compound & space group & method & remark & photon energy at α = 1 × 10⁴ cm⁻¹ [eV] \\
\hline
NaCuS & Cmcm, #63 & an independent-particle absorption spectrum (r2SCAN+rVV10, shifted to HSE06's gap) & by direct transitions alone, 0.73 eV above the indirect gap & 3.40 \\